First-principles data

RPBE//rev-vdW-DF2 predicts that the bond scission of adsorbed CH3N(C)CH3 that gives CH3N(C)CH2* and H* on ruthenium (0001) has an activation barrier from the adsorbed reactant of 1.02 eV.